DFT results

[PET-OMat-S (machine-learned potential)] Cu3Co (space group P4/mmm): lowest optical phonon at the zone centre (negative if imaginary) = -67.58 cm⁻¹